Calculated properties

| compound | symmetry | system | theory | remark | result |
|---|---|---|---|---|---|
| monoclinic HfO2 | P21/c | nearest-neighbor V_{O}–Ca_{Hf} pair, charge +1, spin 1/2, on the O site with 3 Hf at a mean 2.08 Å, about C1 symmetry, nucleus: O with 4 Hf at 2.14 to 2.24 Å, 2.71 Å from the atom with the most spin | r2SCAN on HSE06 geometries | this charge is never the stable one; in a test radical the isotropic part was over 25% off the all-electron value | isotropic ¹⁷O hyperfine coupling a -4.23 MHz; axial ¹⁷O hyperfine coupling b (A∥ = a + 2b) -4.23 MHz |
| MgO | - | nearest-neighbor V_{Mg}–Ga_{Mg} pair, charge +2, spin 3/2, about C2v symmetry, nucleus: O with 6 Mg at 2.09 to 2.14 Å, 5.12 Å from the atom with the most spin, mean of 2 alike | HSE | - | isotropic ¹⁷O hyperfine coupling a -0.74 MHz; axial ¹⁷O hyperfine coupling b (A∥ = a + 2b) -1.86 MHz; quadrupole coupling eQVzz/h of ¹⁷O -0.83 MHz; field-gradient asymmetry η 0.31; net spin on the atom (in its Voronoi cell) 0.031 electrons; net s spin on the atom (in its PAW sphere) 0.001 electrons |
| sapphire (Al2O3) | - | nearest-neighbor Zr_{Al}–N_{O} pair, charge -1, spin 1/2, about C1 symmetry, nucleus: O with 3 Al at 1.81 to 2.04 Å and 1 Zr at 2.22 Å, 2.22 Å from the atom with the most spin | HSE | - | isotropic ¹⁷O hyperfine coupling a -8.84 MHz; axial ¹⁷O hyperfine coupling b (A∥ = a + 2b) -3.70 MHz; net spin on the atom (in its Voronoi cell) 0.042 electrons; net s spin on the atom (in its PAW sphere) 0.001 electrons; net p spin on the atom (in its PAW sphere) 0.010 electrons |
| β-Ga2O3 | C2/m | Bi_{Ga}, charge +1, spin 1/2, on the Ga site with 6 O at a mean 2.00 Å, about Cs symmetry, nucleus: O with 2 Ga at 1.86 to 1.97 Å and 1 Bi at 2.14 Å, 2.14 Å from the atom with the most spin, mean of 2 alike | DD-PBE0 on HSE06 geometries | - | isotropic ¹⁷O hyperfine coupling a -68.0 MHz; axial ¹⁷O hyperfine coupling b (A∥ = a + 2b) -27.3 MHz; quadrupole coupling eQVzz/h of ¹⁷O 5.43 MHz; net spin on the atom (in its Voronoi cell) 0.157 electrons |
| alpha-quartz SiO2 | P3221 | Mg on Si's site next to interstitial Li, charge +1, spin 1, about C2 symmetry, nucleus: O with 2 Si at 1.60 to 1.63 Å, 2.5 Å from the atom with the most spin, mean of 2 alike | PBEsol on HSE06 geometries | the ground state is unsure | isotropic ¹⁷O hyperfine coupling a -2.95 MHz; axial ¹⁷O hyperfine coupling b (A∥ = a + 2b) -8.31 MHz; quadrupole coupling eQVzz/h of ¹⁷O -4.10 MHz; net spin on the atom (in its Voronoi cell) 0.098 electrons |
| ZnO | - | nearest-neighbor Mg_{Zn}–Ag_{Zn} pair, charge 0, spin 1/2, about C1 symmetry, nucleus: O with 4 Zn at 1.98 to 2.00 Å, 3.05 Å from the atom with the most spin | PBEsol on HSE06 geometries | - | isotropic ¹⁷O hyperfine coupling a -6.04 MHz; axial ¹⁷O hyperfine coupling b (A∥ = a + 2b) -2.38 MHz; quadrupole coupling eQVzz/h of ¹⁷O 0.61 MHz; net spin on the atom (in its Voronoi cell) 0.015 electrons |
| monoclinic ZrO2 | - | nearest-neighbor V_{O}–Cl_{O} pair, charge +2, spin 1/2, on the O site with 3 Zr at a mean 2.09 Å and the O site with 3 Zr at a mean 2.09 Å, about C1 symmetry, nucleus: O with 4 Zr at 2.08 to 2.33 Å, 5.63 Å from the atom with the most spin | r2SCAN on HSE06 geometries | in a test radical the isotropic part was over 25% off the all-electron value | isotropic ¹⁷O hyperfine coupling a -8.14 MHz; axial ¹⁷O hyperfine coupling b (A∥ = a + 2b) -1.17 MHz |
| tetragonal GeO2 | - | Rh_{Ge}, charge 0, spin 1/2, about D2h symmetry, nucleus: O with 2 Ge at 1.86 to 1.89 Å and 1 Rh at 1.95 Å, 1.95 Å from the atom with the most spin, mean of 4 alike | DD-PBE0 on HSE06 geometries | - | isotropic ¹⁷O hyperfine coupling a -3.18 MHz; axial ¹⁷O hyperfine coupling b (A∥ = a + 2b) -6.58 MHz; quadrupole coupling eQVzz/h of ¹⁷O 8.21 MHz; net spin on the atom (in its Voronoi cell) 0.030 electrons |